crystal, space group, system, theory, calculated electronic band gap [eV]
(111) cubic Pd2P surface, No. 225, film thickness 19.6 Å, HSE06, 0.00